Computed values

crystal & symmetry & case & experiment & theory & result \\
\hline
B2F4 & P21/c & - & - & r2SCAN+rVV10 & magnetization M 0.0 μB per atom \\
CsNb$_3$O$_8$ & Cmcm & - & - & HSE06 & computed energy gap 4.1 eV \\
LiLa6Al3Se14 & P3 & - & - & r2SCAN & G-modulus 24 GPa; tensile modulus 62 GPa \\
titanium orthosilicate & F$\bar{4}$3m & - & - & the study of doping limits (r2SCAN, against HSE06's band edges) & n-type doping limit below the conduction band minimum -0.40 eV \\
KBaHgSeSF & Pmmn & - & - & HSE06 & computed energy gap 1.8 eV \\
lanthanum lutetium oxide & Pnma & - & - & HSE06 & volume 15 Å3/atom \\
CsAlTiO4 & Pna21 & interstitial H & - & derived from HSE06, and from the study of a defect (r2SCAN, against HSE06's band edges) & ΔE$_f$(H⁺) for E$_F$ at the donor level of hydrogen 2.08 eV \\
Mn$_4$GeSi & P2/m & - & - & r2SCAN & magnetization M 0.0 μB per atom \\
indium nitride & R3m & - & InN (P63mc): cohesive energy 3.86 eV per atom (heats of formation); InN (hexagonal, P63mc): density 6.88 g/cm³ (298 K) & r2SCAN+rVV10 & ρ$_{calc}$ 6.91 g cm⁻³; E$_{hull}$ (compound itself excluded from the hull) -121 meV per atom; cohesive energy of the solid 3.85 eV per atom \\
Co$_2$TaTe$_2$ & Pnma & - & - & r2SCAN+rVV10 & volume 20 Å3/atom \\
KInTe$_2$ & P$\bar{4}$m2 & - & - & r2SCAN+rVV10 & formation energy per atom -0.7 eV per atom \\
Sr$_3$SiO$_4$S & Pnma & - & - & r2SCAN & magnetization M 0.0 μB per atom \\
Sr4V3O10 & I4/mmm & neutral O vacancy & - & r2SCAN & net magnetic moment of the vacancy supercell relative to the pristine supercell 2.03 μ_B \\
scandium tantalate(100) surface & I4$_1$md & - & - & r2SCAN & ionization potential (IP) 7.8 eV \\
In7As5Te3 & Cc & - & - & the study of doping limits (r2SCAN+rVV10, against HSE06's band edges) & p-type pinning level E$_{pin}$ − E$_{VBM}$ -0.06 eV; n-type doping limit below the conduction band minimum -0.41 eV \\
ThAl$_4$C$_4$ & P$\bar{3}$m1 & - & - & r2SCAN & magnetization M 0.0 μB per atom \\